PBE run on SrSnZr2O6 [Pmm2] finished: formation energy from the elements = -2.83 eV atom⁻¹
r2SCAN+rVV10 run on hexagonal Ba₃FeN₃ [P6₃/m, hexagonal] (remark: doubtful: it includes the strain energy of another functional's geometry) finished: formation energy from the elements = -0.76 eV atom⁻¹